Simulation summary

We ran r2SCAN+rVV10 on ScF3 (Pm-3m) and found that its E_f is -4.27 eV atom⁻¹. As measured, it has a formation enthalpy of -1629.2 kJ/mol (298 K).
We ran r2SCAN+rVV10 on PbSnS2 (Pmc21) and found that its E_f is -0.60 eV atom⁻¹.
We ran r2SCAN+U on Ruddlesden-Popper K3Mn2F7 and found that its E_f is -3.02 eV atom⁻¹.
We ran DFT (r2SCAN) on Gd3TlC (No. 221) and found that its E_f is -0.50 eV atom⁻¹.
When MgB2C2 (No. 64) is calculated with DFT (r2SCAN), the E_f is -0.23 eV atom⁻¹.
We ran DFT (r2SCAN) on Li3Co3Ti6O16 (No. 4) and found that its E_f is -2.72 eV atom⁻¹.
We ran DFT (r2SCAN) on orthorhombic MnNiGe (No. 62) and found that its E_f is -0.32 eV atom⁻¹.
When HfZr5N6 (No. 12) is calculated with DFT (r2SCAN), the E_f is -1.93 eV atom⁻¹.